First-principles data

[r2SCAN] Co3Pt (space group P2/c): magnetic moment = 1.49 μB per atom
[r2SCAN] ordered TiGa₀.₅Al₀.₅ (space group P4/mmm): density = 5.05 g/cm³, energy above competing phases = 11 meV/atom, states at Fermi level = 0.70 per eV per atom
[r2SCAN] BaAc₉Ge₂S₈ (space group P4/nmm): shear modulus = 37 GPa, Young's modulus = 93 GPa
[r2SCAN] epsilon-tantalum mononitride (space group P6̄2m): formation energy = -1.36 eV per atom; vs measured: TaN (hexagonal): formation enthalpy = -251 kJ/mol, or -1.3 eV/atom (298 K)